Calculated properties

Q: What does r2SCAN molecular dynamics give for the recoil ejection of Ge from the surface of Si0.5Ge0.5(100)-2×1 passivated with one hydrogen atom per dimer atom (kick along the outward normal to Ge, 3 Ge-Ge and 1 Ge-Si bonds to the surface, 2.66 Å below the highest atom, 1.22 nm² cell at 0 K, one trajectory at 11.21 eV recoil)?
A: The vertical rise Δz of Ge at 87.49 fs is 3.56 angstrom, the vertical rise Δz of Ge at 102.89 fs is 4.00 angstrom, the vertical rise Δz of Ge at 124.89 fs is 4.55 angstrom, the vertical rise Δz of Ge at 149.09 fs is 5.04 angstrom, the vertical rise Δz of Ge at 177.69 fs is 5.50 angstrom and the vertical rise Δz of Ge at 217.29 fs is 6.02 angstrom.